cubic dirubidium selenide was studied in DFT-r2SCAN, where its lattice parameter along the a axis equals 8.052 Å, its ρ_calc equals 3.179 g/cm^3, its mean NN distance equals 3.487 Å, its shortest bond length from Rb to its first coordination sphere equals 3.487 Å and its longest Rb–X distance (X = first-shell neighbor) equals 3.487 Å. Experiment gives it a = 8.01 Å (cubic) and a density of 3.22 g/cm³ (cubic, 298 K).

Within DFT-PBEsol, scandium orthoarsenate (ScAsO4) (I41/a, no. 88) is found to have a CBM effective mass of 0.83 m_0.